r²SCAN+rVV10//rev-vdW-DF2 gives CH₃CHCH₂ on the (321) surface of molybdenum (remark: the same calculation in rev-vdW-DF2 missed its lab check on binding energies) a harmonic free energy of adsorption at 10 Pa (200 °C) of -0.79 eV, a harmonic free energy of adsorption at 10 Pa (300 °C) of -0.52 eV and a harmonic free energy of adsorption at 10 Pa (400 °C) of -0.26 eV.
rev-vdW-DF2 predicts that H₂O on the (0001) surface of ruthenium (remark: this method missed its lab check on binding energies) has a harmonic free energy of adsorption at 10 Pa (200 °C) of 0.44 eV, a harmonic free energy of adsorption at 10 Pa (300 °C) of 0.65 eV and a harmonic free energy of adsorption at 10 Pa (400 °C) of 0.85 eV.
r²SCAN+rVV10//rev-vdW-DF2 predicts that H₂O on Ni/Si-terminated NiSi(111) (remark: the same calculation in rev-vdW-DF2 missed its lab check on binding energies) has a harmonic free energy of adsorption at 10 Pa (200 °C) of 0.33 eV, a harmonic free energy of adsorption at 10 Pa (300 °C) of 0.55 eV and a harmonic free energy of adsorption at 10 Pa (400 °C) of 0.77 eV.
rev-vdW-DF2 predicts that MoOBr4 adsorbed on Mo/Si-terminated tetragonal MoSi2(110) (remark: this method missed its lab check on binding energies) has a harmonic free energy of adsorption at 10 Pa (200 °C) of -4.15 eV, a harmonic free energy of adsorption at 10 Pa (300 °C) of -3.87 eV and a harmonic free energy of adsorption at 10 Pa (400 °C) of -3.59 eV.
optB88-vdW//rev-vdW-DF2 gives Al(C₂H₅)₂(CH₃)* on Al-terminated Al₃Ta(110) (remark: the same calculation in rev-vdW-DF2 missed its lab check on binding energies) a harmonic free energy of adsorption at 10 Pa (200 °C) of 0.24 eV, a harmonic free energy of adsorption at 10 Pa (300 °C) of 0.56 eV and a harmonic free energy of adsorption at 10 Pa (400 °C) of 0.87 eV.
rev-vdW-DF2 gives SiCl2 adsorbed on Si-terminated IrSi(011) (axes b < a < c) (remark: this method missed its lab check on binding energies; some starts fell apart, so it may be short-lived) a harmonic free energy of adsorption at 10 Pa (200 °C) of -1.70 eV, a harmonic free energy of adsorption at 10 Pa (300 °C) of -1.43 eV and a harmonic free energy of adsorption at 10 Pa (400 °C) of -1.17 eV.
RPBE//rev-vdW-DF2 gives Co(Me-amd)2 adsorbed on Si-terminated CoSi2(111) (Me-amd: N,N'-dimethylacetamidinate) (remark: the same calculation in rev-vdW-DF2 missed its lab check on binding energies) a harmonic free energy of adsorption at 10 Pa (200 °C) of 0.17 eV, a harmonic free energy of adsorption at 10 Pa (300 °C) of 0.56 eV and a harmonic free energy of adsorption at 10 Pa (400 °C) of 0.94 eV.
RPBE//rev-vdW-DF2 gives AlH2(N(CH3)2) adsorbed on Al-terminated θ-CuAl2(001) (remark: the same calculation in rev-vdW-DF2 missed its lab check on binding energies; some starts fell apart, so it may be short-lived) a harmonic free energy of adsorption at 10 Pa (200 °C) of -0.02 eV, a harmonic free energy of adsorption at 10 Pa (300 °C) of 0.26 eV and a harmonic free energy of adsorption at 10 Pa (400 °C) of 0.54 eV.
rev-vdW-DF2 predicts that Si(CH3)3(N(C(CH3)(NCH(CH3)2))(CH(CH3)2)) adsorbed on Co(0001) (remark: this method missed its lab check on binding energies) has a harmonic free energy of adsorption at 10 Pa (200 °C) of 0.44 eV, a harmonic free energy of adsorption at 10 Pa (300 °C) of 0.73 eV and a harmonic free energy of adsorption at 10 Pa (400 °C) of 1.02 eV.
r²SCAN+rVV10//rev-vdW-DF2 predicts that Rh(Me-amd)(CO)2 adsorbed on Rh(111) (Me-amd: N,N'-dimethylacetamidinate) (remark: the same calculation in rev-vdW-DF2 missed its lab check on binding energies; the slab's lower magnetic state isn't used) has a harmonic free energy of adsorption at 10 Pa (200 °C) of -2.63 eV, a harmonic free energy of adsorption at 10 Pa (300 °C) of -2.30 eV and a harmonic free energy of adsorption at 10 Pa (400 °C) of -1.97 eV.
r²SCAN+rVV10//rev-vdW-DF2 gives C2H2 adsorbed on Al-terminated γ-TiAl(110) (remark: the same calculation in rev-vdW-DF2 missed its lab check on binding energies; the slab's lower magnetic state isn't used) a harmonic free energy of adsorption at 10 Pa (200 °C) of -1.62 eV, a harmonic free energy of adsorption at 10 Pa (300 °C) of -1.36 eV and a harmonic free energy of adsorption at 10 Pa (400 °C) of -1.10 eV.
optB88-vdW//rev-vdW-DF2 predicts that Al(CH₃CH(CH₂)CH₃)2(acac) adsorbed on the Al/Ir-terminated IrAl(110) surface (acac: acetylacetonate) (remark: the same calculation in rev-vdW-DF2 missed its lab check on binding energies) has a harmonic free energy of adsorption at 10 Pa (200 °C) of -0.30 eV, a harmonic free energy of adsorption at 10 Pa (300 °C) of 0.07 eV and a harmonic free energy of adsorption at 10 Pa (400 °C) of 0.43 eV.
r²SCAN+rVV10//rev-vdW-DF2 predicts that iPr-dad adsorbed on Ni(111) (iPr-dad: 1,4-diisopropyl-1,4-diazabutadiene) (remark: the same calculation in rev-vdW-DF2 missed its lab check on binding energies) has a harmonic free energy of adsorption at 10 Pa (200 °C) of -1.66 eV, a harmonic free energy of adsorption at 10 Pa (300 °C) of -1.34 eV and a harmonic free energy of adsorption at 10 Pa (400 °C) of -1.02 eV.
r²SCAN+rVV10//rev-vdW-DF2 predicts that Ni(iPr-dad)2 adsorbed on Al/Ni-terminated NiAl(110) (iPr-dad: 1,4-diisopropyl-1,4-diazabutadiene) (remark: the same calculation in rev-vdW-DF2 missed its lab check on binding energies) has a harmonic free energy of adsorption at 10 Pa (200 °C) of 0.24 eV, a harmonic free energy of adsorption at 10 Pa (300 °C) of 0.53 eV and a harmonic free energy of adsorption at 10 Pa (400 °C) of 0.82 eV.
RPBE//rev-vdW-DF2 gives BH₂Cl on the (111) surface of iridium (remark: the same calculation in rev-vdW-DF2 missed its lab check on binding energies) a harmonic free energy of adsorption at 10 Pa (200 °C) of 0.00 eV, a harmonic free energy of adsorption at 10 Pa (300 °C) of 0.25 eV and a harmonic free energy of adsorption at 10 Pa (400 °C) of 0.51 eV.
rev-vdW-DF2 predicts that Ti(N(CH3)2)4 adsorbed on Si/Ti-terminated C54-TiSi2(131) (axes a < b < c) (remark: this method missed its lab check on binding energies; some starts fell apart, so it may be short-lived) has a harmonic free energy of adsorption at 10 Pa (200 °C) of -0.79 eV, a harmonic free energy of adsorption at 10 Pa (300 °C) of -0.38 eV and a harmonic free energy of adsorption at 10 Pa (400 °C) of 0.02 eV.
r²SCAN+rVV10//rev-vdW-DF2 predicts that Al(CH3CH(CH2)CH3)2(CH2CHCH2) adsorbed on Al/Co-terminated CoAl(110) (remark: the same calculation in rev-vdW-DF2 missed its lab check on binding energies; a bond is so stretched that an adsorbate may be little more than its pieces; the program warned about an electronic state; some starts fell apart, so it may be short-lived; the slab's lower magnetic state isn't used) has a harmonic free energy of adsorption at 10 Pa (200 °C) of -1.99 eV, a harmonic free energy of adsorption at 10 Pa (300 °C) of -1.68 eV and a harmonic free energy of adsorption at 10 Pa (400 °C) of -1.37 eV.
rev-vdW-DF2 predicts that SiH3CH2CHCH2 adsorbed on Si-terminated MnP-type RhSi(011) (axes b < a < c) (remark: this method missed its lab check on binding energies) has a harmonic free energy of adsorption at 10 Pa (200 °C) of 0.37 eV, a harmonic free energy of adsorption at 10 Pa (300 °C) of 0.66 eV and a harmonic free energy of adsorption at 10 Pa (400 °C) of 0.95 eV.
optB88-vdW//rev-vdW-DF2 gives Al(CH₃)₃ on the (111) surface of copper (remark: the same calculation in rev-vdW-DF2 missed its lab check on binding energies) a harmonic free energy of adsorption at 10 Pa (200 °C) of 0.37 eV, a harmonic free energy of adsorption at 10 Pa (300 °C) of 0.61 eV and a harmonic free energy of adsorption at 10 Pa (400 °C) of 0.86 eV.
rev-vdW-DF2 gives SiCl₃I adspecies on the Si-terminated (011) surface of PtSi (cell axes b < a < c) (remark: this method missed its lab check on binding energies) a harmonic free energy of adsorption at 10 Pa (200 °C) of 0.80 eV, a harmonic free energy of adsorption at 10 Pa (300 °C) of 1.06 eV and a harmonic free energy of adsorption at 10 Pa (400 °C) of 1.31 eV.
r²SCAN+rVV10//rev-vdW-DF2 predicts that AlH(CH₃)F on Al/Rh-terminated RhAl(110) (remark: the same calculation in rev-vdW-DF2 missed its lab check on binding energies) has a harmonic free energy of adsorption at 10 Pa (200 °C) of -1.76 eV, a harmonic free energy of adsorption at 10 Pa (300 °C) of -1.49 eV and a harmonic free energy of adsorption at 10 Pa (400 °C) of -1.23 eV.
rev-vdW-DF2 predicts that WI₄ adsorbed on Si-terminated t-WSi₂(112) (remark: this method missed its lab check on binding energies; the surface itself rearranges; some starts fell apart, so it may be short-lived) has a harmonic free energy of adsorption at 10 Pa (200 °C) of -2.39 eV, a harmonic free energy of adsorption at 10 Pa (300 °C) of -2.10 eV and a harmonic free energy of adsorption at 10 Pa (400 °C) of -1.81 eV.
rev-vdW-DF2 gives AlF on the (110) surface of tungsten (remark: this method missed its lab check on binding energies) a harmonic free energy of adsorption at 10 Pa (200 °C) of -1.49 eV, a harmonic free energy of adsorption at 10 Pa (300 °C) of -1.27 eV and a harmonic free energy of adsorption at 10 Pa (400 °C) of -1.04 eV.